DFT results

[r2SCAN ΔSCF on r2SCAN+rVV10 geometries] bare Si(100) in the p(2×2) buckled-dimer reconstruction, Si atom (in H8NSi3; bonded to 3 H and N; Si-N 1.70 Å) of reacted trisilylamine (split into H8NSi3 (on Si) and H (on Si)), coverage 0.85 × 10¹⁴ cm⁻² (remark: its lab check passed, but had no case like this; other products may be lower): Si 2p3/2 core-electron binding energy (CEBE) from the adsorbate-free substrate's vacuum level on a scale anchored to one measured line = 106.61 eV, E_B(Si 2p3/2) − E_B(substrate Si 2p3/2) = 2.37 eV, initial-state contribution to the Si 2p3/2 core-level shift relative to the substrate peak = 1.33 eV, final-state term of ΔE_B(Si 2p3/2) relative to the substrate peak = 1.04 eV